With DFT-r2SCAN, we obtain for Ca1 F5 Np1 (Cc) an energy of formation of -4.2 eV/atom.
With DFT-r2SCAN, we obtain for Ca2 Mg1 Tl1 (Fm-3m) an energy of formation of -0.3 eV/atom.
With r2SCAN+rVV10, we obtain for Au2 Hg3 S4 (C2/c) an energy of formation of -0.1 eV/atom.
With DFT-PBE, we obtain for RbLiZnS2 (I-4m2) an energy of formation of -1.1 eV/atom.
With DFT-r2SCAN, we obtain for lithium borocarbide (P63/mmc) an energy of formation of -0.4 eV/atom.
With DFT-r2SCAN, we obtain for ordered In0.5Ga0.5S (P2/m) an energy of formation of -0.7 eV/atom.
With r2SCAN+rVV10, we obtain for Ca2 P2 Se6 (R-3) an energy of formation of -1.0 eV/atom.
Calculations on Al2 Pt3 Ti3 (R-3m) with DFT-r2SCAN yield an energy of formation of -0.9 eV/atom.